DFT results

HSE06 with spin–orbit coupling gives AgTeSe3 (C2/m, No. 12) a undoped Seebeck coefficient (best conducting, 300 K) of -15 μV/K, a undoped Seebeck coefficient (best conducting, 600 K) of -15 μV/K, a undoped Seebeck coefficient (best conducting, 900 K) of -18 μV/K, a undoped Seebeck coefficient (second, 300 K) of -327 μV/K, a undoped Seebeck coefficient (second, 600 K) of -243 μV/K and a undoped Seebeck coefficient (second, 900 K) of -216 μV/K. r2SCAN+U and HSE06 gives CaTiWP3O12 (Cc, No. 9) a static dielectric constant of 8.1.